Computed values

At the r2SCAN+rVV10 level, C₁₄H₆K₂O₁₈Tb₂ [P1̄, no. 2] shows an elastic tensor component C24 of 0.2 GPa, an elastic tensor component C25 of 0.0 GPa, an elastic tensor component C26 of 3.1 GPa, an elastic tensor component C34 of 3.6 GPa, an elastic tensor component C35 of 13.8 GPa and an elastic tensor component C36 of 0.2 GPa.

At the r2SCAN level, GaNi₅Y₁₂ [Immm, no. 71] shows an elastic tensor component C11 of 95.8 GPa, an elastic tensor component C12 of 36.7 GPa, an elastic tensor component C13 of 43.8 GPa, an elastic tensor component C22 of 97.0 GPa, an elastic tensor component C23 of 35.7 GPa and an elastic tensor component C33 of 103 GPa.